methylated silica glass (SiCOH) with three Si atoms per methyl group (simulation cell Si30C10O55H30), one Xe atom, at one cell's bottleneck, centred 1.46 Å from the nearest atom of the undisturbed glass, closest contact Xe to H 2.86 Å; r²SCAN+rVV10 (remark: not checked against measurements; the glass is a bond-switching model); permeation barrier (highest point on the lowest-barrier path through the glass, relative to the free gas): 1.01 eV; diffusion barrier (highest point on the lowest-barrier path through the glass, relative to the lowest-energy site): 1.36 eV; ΔZPE (permeation barrier): 0.01 eV